HSE run on ordered W0.8Mo0.2C (space group P-6m2, hexagonal), niobium replacing tungsten (site 1 of 2), substituted fraction x = 1/16 finished: substitution energy = 0.03 eV